First-principles data

Compound; Symmetry; System; experiment; Theory; Remark; Calculated band gap Eg [eV]
CsK2GaCl6; Fm-3m, no. 225; -; -; PBE+D4; -; 3.8
Ge4H; -; atomically thin sheet, H → F in the outermost H layer; -; DFT (PBEsol); -; 0.2
Mn3Ir; P63/mmc, no. 194; (0001)-oriented surface, 4.0 Å slab; bulk Mn3Ir (L12 (AuCu3 type), Pm-3m): band gap = 0 eV (metallic, no gap); DFT-LDA; doubtful; 0.0
Si5C; I-4m2, no. 119; (100)-oriented surface, 7.1 Å thick hydrogen-passivated film; -; DFT-LDA; -; 0.3